Calculated properties

crystal  space group  functional  result
SrFe(PO4)F2  P21/c  r2SCAN+U  bulk modulus B 94 GPa
Zn2MnF6  R3  r2SCAN+U  bulk-to-shear modulus ratio 2.35; speed of longitudinal sound waves 4.63 km s⁻¹; transverse elastic wave velocity vt 2.41 km s⁻¹; average acoustic velocity 2.70 km s⁻¹; Debye characteristic temperature 343 K; theoretical minimum κL 0.96 W/(m·K)
tetragonal La₃MgAg₄  P4/mmm  r²SCAN  La 5d orbital occupancy per atom 2.4; lanthanum 5d band centre (filled states only, Fermi level at zero) -1.68 eV; La 4f orbital occupancy per atom 0.1; lanthanum 4f band centre (filled states only, Fermi level at zero) -1.52 eV; Ag 4d orbital occupancy per atom 9.8; silver 4d band centre (filled states only, Fermi level at zero) -5.09 eV
orthorhombic La₂Ni₅Pt₅  Pmmm  r2SCAN with spin–orbit coupling  magnetic anisotropy energy density 0.22 MJ/m³; E_MCA 0.056 meV per magnetic atom; magnetization due to electron spin 0.19 T
LaPd5  Cmmm  r²SCAN  perceptual lightness L* 76; a* 0.00; colour coordinate b* 6; C*ab 6
CuMn2S4  Fd-3m  r²SCAN  bulk modulus B 88 GPa
orthorhombic PdSc₆S₄  Cmcm  r²SCAN  hyperbolic bandwidth 0.00 eV; mean imaginary dielectric constant ε₂ due to interband transitions at wavelengths of 800 to 2500 nm 34
rhombohedral K₄CeHo₃O₈  R3̄m  r2SCAN+U  me* 0.74 m_0